{"compound": "clean Ge(100)-p(2×2) with buckled dimers", "system": "Sn atom (in C6H18N3Sn; bonded to 3 N, and to Ge of the surface) of the adsorbed product of the step Sn(NMe2)4 → Sn(NMe2)3* + NMe2*, adsorbed at a surface density of 0.78 × 10¹⁴ per cm²", "method": "r2SCAN ΔSCF on r2SCAN+rVV10 geometries", "remark": "not checked against measurements; the product may have lower forms", "initial-state part of the Sn 3d5/2 shift (relative to Sn bonded to 4 N in gaseous Sn(NMe2)4) [eV]": 2.26}